DFT results

non-crystalline InGaZnO4 carrying 6.9 OH per nm² of surface, Zn atom (in C2H5Zn; bonded to C, and to 2 O of the surface) of the adsorbed product of the step O-H* + ZnEt2 → O-ZnEt* + C2H6, at a coverage of 0.86/nm² by PBEsol ΔSCF on r²SCAN+rVV10 geometries (remark: its lab check passed, but had no case like this; one small patch, and a learned potential made the glass; the surface is metastable, as it has a lower form; the product may have lower forms) => zinc 2p3/2 core-electron binding energy shift (ΔCEBE) from the same level in the substrate 1.03 eV